Calculated properties

Q: What does DFT-HSE06 give for Ga on Hf's site next to Ti on Hf's site in HfZrO4 (Pc) (an ordered alloy, in its lowest form at each charge) (remark: not checked against measurements)?
A: The lowest principal value of the force dipole tensor at defect charge q = -1, Fermi level at the top of the valence band (positive when it dilates the crystal) is -8.3 eV, the intermediate principal value of the elastic dipole tensor (positive = expansive) for charge state -1, Fermi level at the VBM is -3.2 eV and the highest elastic dipole principal value for the defect with charge -1, Fermi level at the top of the valence band (expansion positive) is 3.6 eV.

Q: What does ωB97M-V//r2SCAN+rVV10 with a CCSD(T) cluster correction give for the etch step (*O)2Si(OH)2 + HF(g) + HF(g) → (*O)2SiF(OH) + HF(g) + H2O(g) (HF replacing OH, with a second HF as the proton's relay) on amorphous SiO2 surface with 4.1 OH nm⁻² (at a site where one Si atom starts bonded to O at 1.60, O at 1.63, O at 1.64, O at 1.64 Å, 1.45 nm² cell) (remark: not checked against measurements; one patch of a glass that a learned potential made; one site of one small amorphous model; the surface is metastable, as it has a lower form)?
A: The joint adsorption energy of both molecules prior to reaction, with negative values for bound states is -1.09 eV, the net reaction energy including product desorption, relative to the separated reactants is -0.22 eV, the ΔE_rxn (separated reactants → adsorbed products, before desorption) is -1.03 eV and the energy to desorb both gaseous products is 0.80 eV.

Q: What does r2SCAN + one-dimensional multiphonon theory with HSE06 coupling give for a Ru atom occupying a Ti lattice site (Ru_Ti) in rutile TiO2 (P42/mnm) (net spin 1 μB at charge -1 and 0 μB at charge -2) (remark: depends on the cell's size; the host also self-traps holes; other routes probably dominate; such values missed their lab check badly, and real capture can be far faster)?
A: The hole capture cross-section σ_p at 300 K via direct multiphonon emission, defect charge q = -2 before capture is 9.4e-23 cm².

Task: estimate the transition-state theory with Eckart tunneling on CCSD(T)//ωB97X-D3(BJ) result for the gas-phase reaction of IrCl(CO)2 with CH4 giving the oxidative-addition product IrH(CH3)Cl(CO)2 (remark: the same calculation in ωB97M-V missed its lab check on rates; may be far slower at low pressure; its basis overbinds saddles with such heavy atoms, so the barrier is probably too low).
Answer: log10 of the high-pressure-limit rate constant (cm³ molecule⁻¹ s⁻¹) at 100 °C -18.2, log10 of the high-pressure-limit rate constant (cm³ molecule⁻¹ s⁻¹) at 200 °C -17.1, log10 of the high-pressure-limit rate constant (cm³ molecule⁻¹ s⁻¹) at 300 °C -16.3 and log10 of the high-pressure-limit rate constant (cm³ molecule⁻¹ s⁻¹) at 400 °C -15.7

Task: estimate the r2SCAN on r2SCAN+rVV10 geometries result for a proton bound to O at the 180° domain wall on (110) in polar orthorhombic (Pca21) Hf0.5Zr0.5O2 (with the tetragonal pattern reversed and the polar layers in register, cations ordered in planes that alternate along c, charge +1, defect at (0.25, 0.75, 0.25) of the non-polar parent's cell, 3-fold O site, one defect per 74 Å² of wall, wall moving with oxygen crossing the cation plane) (remark: not checked against measurements; depends on the cell's width).
Answer: intrinsic domain-wall motion barrier (no defect) for the same wall area 0.262 eV

Task: estimate the PBEsol ΔSCF on r2SCAN+rVV10 geometries result for an O atom (bonded to H and C, and to Hf of the surface; accepting an H bond from N, donating an H bond to O) of intact adsorbed iPrOH on HfO2(001) (monoclinic, aminated, 3.8 bridging NH2 + 3.8 bridging OH per nm²) (coverage 0.95 per nm²) (remark: its lab check passed, but had no case like this; the surface is metastable, as it has a lower form).
Answer: O 1s BE (vs. E_vac of the adsorbate-free surface, one-point calibration to experiment) 537.70 eV and binding energy offset of the oxygen 1s photoemission peak from the substrate's own peak 2.89 eV

Q: What does HSE06 (relaxed in HSE06) give for a substitutional chlorine impurity (Cl_O) in low-density (5.24 g cm⁻³) amorphous InGaZnO4 (at an O site originally bonded to Ga at 1.86 Å, Ga at 1.90 Å, Zn at 2.03 Å, Zn at 2.27 Å) (remark: a learned potential made the glass; not checked against measurements; one site in one model; one of its charges may have a lower form; the ion has left its site, so it's more like an interstitial near a neutral vacancy; it settled at another place or with other bonds; includes a lasting rearrangement of the glass; a lower form of another sort isn't counted)?
A: The transition level ε(+/-) measured down from the CBM is -0.40 eV.

Task: estimate the r2SCAN+rVV10 result for a short-circuited W(110)/HfO2(001)/W(110) capacitor with a polar Pca2_1 film (8 cation planes thick, bcc W strained to fit the film, abrupt single-domain model, polarization counted from cubic fluorite, with 1 O removed for each outermost cation at its top interface, polarized toward the top interface) (remark: not checked against measurements).
Answer: P_⊥(mid-film)/P_⊥(bulk) 84 %

Q: What does DFT-HSE06 give for Ga on Si's site next to vanadium (V, which isn't a vacancy) on Si's site in 4H-SiC (P63mc) (on the hexagonal site of Si and the quasi-cubic site of Si, net spin 1 μB at charge -1 and 2 μB at charge -2) (remark: the pair isn't bound at some charges; such values missed their lab check)?
A: The lattice relaxation energy in charge state -1, starting from the relaxed structure of charge state -2 is 0.39 eV, the Huang–Rhys factor S for relaxation in charge state -1 from the geometry of charge state -2 is 4.7, the accepting-mode phonon energy ħΩ for charge state -1, along the -1/-2 configuration coordinate is 77 meV, the lattice relaxation energy in charge state -2, starting from the relaxed structure of charge state -1 is 0.39 eV, the Huang–Rhys factor S for relaxation in charge state -2 from the geometry of charge state -1 is 4.7 and the accepting-mode phonon energy ħΩ for charge state -2, along the -1/-2 configuration coordinate is 75 meV.

Task: estimate the ωB97X-D3(BJ) result for the transition state of the gas-phase ligand exchange Rh(EtCp)(CO)2 + AlCl3 → RhCl(CO)2 + Al(EtCp)Cl2 (singlet path, step 2 of 2).
Answer: modulus of the imaginary frequency ω‡ 72 1/cm, bond length d_Rh–Cl of the additional bond between the two reacting species 2.58 Å, bond order (Mayer) of the additional Rh···Cl bonding interaction between the reactants 0.40 and Hirshfeld group charge Q of the atoms originating from the first reactant 0.13 e

Q: What does optB86b-vdW on r2SCAN geometries give for a Zn atom occupying an Al lattice site (Zn_Al) in tetragonal Al3 Nb1 (I4/mmm) (the lowest of the inequivalent sites, rich limits set by the pure elements or spontaneous vacancies, ignoring other compounds) (remark: not checked against measurements)?
A: The defect formation energy of dissolved Zn, Nb-rich chemical potentials, bulk Zn reference is -0.22 eV and the defect formation energy of dissolved Zn, Al-rich chemical potentials, bulk Zn reference is 0.34 eV.

Task: estimate the PBE0-D3(BJ)/SMD//B3LYP-D4 result for the aqueous reaction of water with the SiGe model cluster GeH2(SiH3)-SiH3 that breaks the Ge–Si bond (6 further explicit waters, in pure water, direct path with no adduct) (remark: this method missed its lab check; no saddle was found, so a constrained structure stands in for it).
Answer: Gibbs energy of the first transition state relative to the separated reactants (Ge-O forms, Ge-Si breaks and 2 H transfers, 25 °C) 186.6 kJ/mol

Task: estimate the DFT-r2SCAN result for an O vacancy near the interface of HfO2/SiO2 on Si0.75Ge0.25(001) strained to Si (2.6 Å into the amorphous SiO2 from interface 1, the upper (001) face of Si0.75Ge0.25 against SiO2, total charge 0, reaction: among the atoms of Si-Si + H2O, a step that breaks Si-H and O-H and forms Si-H and O-H) (remark: one path at one site in one model; not checked against measurements).
Answer: energy of the reaction-path starting point relative to the neutral site and H2O at infinite separation -2.90 eV and formation energy of the final state from the neutral site and gas-phase H2O -2.90 eV

Task: estimate the RPBE//rev-vdW-DF2 result for the elementary step SiH3CH3* → CH3* + SiH3* over the Si termination of NiSi2(111) in the presence of preadsorbed nickel (15.6 atoms/nm²) (1.15 nm² cell) (remark: not checked against measurements).
Answer: reaction energy with each species adsorbed separately 0.38 eV

Task: estimate the DFT-HSE06 result for Bi at a substitutional site complexed with a monovacancy (Bi_Si–V_Si) in Si (charge 0, spin 1/2, about Cs symmetry, nucleus: Si with 4 Si at 2.36 Å, 3.83 Å from the atom with the most spin, mean of 2 alike) (remark: the ground state is unsure; may be spin-contaminated).
Answer: net unpaired spin inside the atomic Voronoi polyhedron 0.034 electrons, local s-channel spin population (PAW-sphere projection) 0.003 electrons, atomic p spin population ρ_p (PAW sphere) 0.013 electrons and N_d↑ − N_d↓ in the atom's PAW sphere 0.001 electrons

Q: What does DFT-PBEsol give for cluster of 3 Nb atoms on Cu(100) (unreacted with the surface) (remark: the same calculation in r2SCAN+rVV10 missed its lab check)?
A: The energy difference between heaped or upright and flat-lying structures (former minus latter) is 2.00 eV.

Task: estimate the PBE0-D3(BJ)/SMD//B3LYP-D4 result for Si–N bond cleavage by F⁻ in the silicon nitride cluster model Si(NH2)2(OH)-NHSiH3 in aqueous solution (1 further explicit water, etchant at 1 mol/L, associative path) (remark: this method missed its lab check; with so few waters the barrier may be far off; ωB97M-V's Si-N barriers are far below those from measured etch rates).
Answer: activation free energy at 25 °C (largest rise from the reactants or any earlier minimum) 52.9 kJ mol⁻¹ and log10 of the reaction rate per bond in 1/s from the Eyring equation at 25 °C with 1 M etchant 3.5

Q: What does r2SCAN+rVV10 give for HBr adsorption complex on hydroxylated α-Al2O3(1-102) (4.1 terminal OH/nm², 4.1 bridging OH/nm²) (coverage 0.82 per nm², intact) (remark: at best metastable, as a reacted form is lower in r2SCAN+rVV10)?
A: The E_def,surf is 0.11 eV, the molecular deformation energy on adsorption is 0.00 eV, the adsorbate-slab interaction energy, excluding deformation energies is -0.54 eV, the non-local van der Waals contribution to the adsorption energy is -0.20 eV, the ΔZPE_ads is 0.06 eV and the highest harmonic vibrational frequency of the adsorbate is 2544 1/cm.

Task: estimate the HSE06 on r2SCAN geometries result for an O atom (bonded to 3 In; to 4 In without the defect; 2.75 Å from the defect) at an O vacancy (charge +2; the missing O was bonded to 4 In; nearest metals In at 2.2 Å, In at 2.4 Å, In at 2.7 Å, In at 2.7 Å and In at 3.3 Å) in amorphous In-Ga oxide (In:Ga = 3:1) (remark: such values missed their lab check; a learned potential made the glass; includes a lasting rearrangement of the glass).
Answer: ¹⁷O quadrupolar coupling constant C_Q 4.33 MHz

Q: What does r2SCAN with HSE06 band edges give for a Si interstitial defect (Si_i) in cubic ordered In0.25Al0.75P (P-43m) (an ordered alloy) (remark: a lower state may be missing; a charge may not be stable; the host's gap may be too narrow)?
A: The transition level ε(-/2-) measured from the VBM is 2.39 eV and the transition level ε(-/2-) measured down from the CBM is 0.01 eV.

Q: What does rev-vdW-DF2 give for TaI5* + Al* → TaI4* + AlI* at the Al-terminated (110) facet of Al3Ta with 17.2 Al per nm² already preadsorbed (1.4 nm² cell) (remark: close to its periodic image, so may depend on the cell's size; the barrier may be too low, as DFT didn't follow the whole path; DFT didn't follow the whole path)?
A: The TS Ta···I distance (bond cleavage) is 2.81 Å, the length of the forming I-Al bond in the transition state is 3.68 Å, the magnitude of the TS imaginary frequency with the slab atoms held fixed is 13 1/cm, the net Bader charge on the adsorbate in the activated complex is -1.45 e and the ZPE correction to E_a,fwd is -0.01 eV.

Q: What does DFT-r2SCAN give for a Zn atom (neighbours O at 1.92, 1.97, 2.00 and 2.21 Å; nearest metal Zn at 2.91 Å; 2.33 Å from the defect) at interstitial H (charge +1; as a hydroxyl; nearest metals Zn at 2.3 Å, Zn at 2.4 Å, Ga at 2.8 Å, Zn at 3.1 Å and Ga at 3.2 Å) in amorphous mixed oxide of indium, gallium and zinc in the atomic proportions 1:1:2 (remark: such values missed their lab check; a learned potential made the glass)?
A: The ⁶⁷Zn quadrupole coupling C_Q (eQV_zz/h) is 27.9 MHz and the asymmetry parameter η of the electric field gradient tensor is 0.49.

Task: estimate the optB88-vdW//rev-vdW-DF2 result for an adlayer of CH3 on Al-terminated D023-ZrAl3(110) (1.47 nm² cell) (remark: not checked against measurements; the surface itself rearranges; at best metastable in rev-vdW-DF2).
Answer: average adsorption energy per adsorbate at a coverage of 10.9 nm⁻² (negative if bound) -1.79 eV

Q: What does r2SCAN+rVV10 give for the reaction NMe2* + H* → HNMe2 (ligand's removal by adsorbed hydrogen; following HNMe2 → NMe2* + H*) on clean Ta(110) (1.23 nm² cell) (remark: not checked against measurements)?
A: The reaction energy to the separated products is 2.71 eV, the reaction energy to the adsorbed products, before desorption is 1.27 eV and the E_des of the gaseous product is 1.43 eV.